Simulation summary

| Formula | Symmetry | System | Theory | Result | experiment |
|---|---|---|---|---|---|
| Na2PtP | R3m | - | r2SCAN | net magnetic moment 0.00 μB per atom | - |
| wolframite InTaO4 | P2/c | - | r²SCAN, of the electrons alone, at long wavelengths | refractive index 2.121; birefringence 0.080 | - |
| NaPbF3 | P63 | - | r2SCAN | shear modulus 18.3 GPa; Young's modulus 44.9 GPa | - |
| Na₂Ra | No. 227 | - | r2SCAN | density 3.02 g/cm³; energy above competing phases 10 meV/atom; cohesive energy 1.21 eV/atom; states at Fermi level 0.76 per eV per atom | - |
| CaBiO₂Br | No. 63 | - | an optimally tuned hybrid with spin-orbit coupling | calculated band gap 5.31 eV | - |
| SbBr3 | P63 | - | r²SCAN+D3 | density 4.18 g/cm³; energy above competing phases 16 meV/atom | SbBr3 (phase not stated): density 4.35 g/cm³ (298 K) |
| ZrCuGa | P63/mmc | - | r2SCAN | net magnetic moment 0.00 μB per atom | - |
| Al(SCN)Cl₂ | No. 6 | - | r²SCAN+rVV10 | net magnetic moment 0.00 μB per atom | - |
| rhombohedral CsGeI₃ | - | - | r²SCAN+rVV10 | hydrostatic piezoelectric coefficient 33.4 pC/N; least principal strain coefficient in a field along the polar axis 1.0 pC/N; largest piezoelectric shear coefficient 54.8 pC/N; largest coupling of a shear thickness vibration 14.5 % | - |
| BaHoMn₂O₆ | No. 123 | - | r2SCAN | volume 11.4 Å³ per atom | - |
| Hf₂Se | No. 164 | - | r2SCAN | volume 21.0 Å³ per atom | - |
| WO3 | I4mm | - | r²SCAN+rVV10 | formation energy -2.17 eV per atom | WO3 (P21/c): formation enthalpy -200.84 kcal/mol, or -2.1773 eV/atom (298 K) |
| Hf2BBi | R-3m | - | PBEsol | resistivity at 300 K 30.6 μΩ cm | - |
| ordered Mg₀.₂Hg₀.₈ | No. 229 | - | PBEsol | formation energy -0.02 eV per atom | MgHg4 (phase not stated): formation enthalpy -17.3 kcal/mol |
| Ca₂Mg(BO₃)₂ | No. 12 | - | r2SCAN | net magnetic moment 0.00 μB per atom | - |
| ZrAl₃C₃ | No. 194 | - | r²SCAN+rVV10 | spin polarisation of the current, negative for the minority spin 0.0 %; root-mean-square Fermi velocity 7.70 10⁵ m/s; lowest plasma frequency of any direction 1.00 eV; resistivity times mean free path 21.0 10⁻¹⁶ Ω m²; resistivity times mean free path, along the best axis 14.2 10⁻¹⁶ Ω m²; resistivity times mean free path, along the worst axis 372.0 10⁻¹⁶ Ω m² | - |
| ordered In₀.₅Ga₀.₅Se | No. 160 | - | r²SCAN+rVV10, averaged at 300 K | mean hole mass 0.33 mₑ | - |
| Ti₂Ge₂SbTe | No. 99 | - | r2SCAN | formation energy -0.51 eV per atom | - |
| YRhGe | Pnma | - | LDA | formation energy -1.05 eV per atom | - |
| hexagonal LiBH₄ | No. 186 | - | HSE06 | calculated band gap 8.13 eV | - |
| HgGa₂Se₄ | No. 12 | - | r2SCAN | mean electron effective mass 0.15 electron masses | - |
| AuCrSeS | R3m | transition: Néel | r²SCAN fit to orders, mean field | mean-field Néel temperature by the fit to orders 151 K | - |
| BaGe | Cmcm | - | r²SCAN+rVV10 | spin polarisation of the current, negative for the minority spin 0.0 %; root-mean-square Fermi velocity 4.03 10⁵ m/s; lowest plasma frequency of any direction 0.94 eV; resistivity times mean free path 71.1 10⁻¹⁶ Ω m²; resistivity times mean free path, along the best axis 42.4 10⁻¹⁶ Ω m²; resistivity times mean free path, along the worst axis 182.3 10⁻¹⁶ Ω m² | - |
| RbTa3Te3 | P21/m | - | r²SCAN+rVV10 | volume 29.0 Å³ per atom | - |